Calculations on VSbO5 [C2/c] (at 600 K) with DFT (r2SCAN) yield a lattice thermal conductivity (a) of 2.3 W/(m K), a lattice thermal conductivity (b) of 1.8 W/(m K) and a lattice thermal conductivity (c) of 2.8 W/(m K). With DFT (r2SCAN), we obtain for juangodoyite Na₂CuC₂O₆ (calculated at 300 K) a lattice thermal conductivity (c) of 1.8 W/(m K). Calculations on AgSn₄P₆O₂₄ [P-1, triclinic] (calculated at 300 K) with DFT (r2SCAN) yield a lattice thermal conductivity (a) of 1.6 W/(m K), a lattice thermal conductivity (b) of 1.7 W/(m K) and a lattice thermal conductivity (c) of 1.9 W/(m K). With DFT (r2SCAN), we obtain for AgRuS₂O₈ [C2/m, monoclinic] (calculated at 300 K) a lattice thermal conductivity (a) of 1.6 W/(m K), a lattice thermal conductivity (b) of 2.8 W/(m K) and a lattice thermal conductivity (c) of 0.79 W/(m K).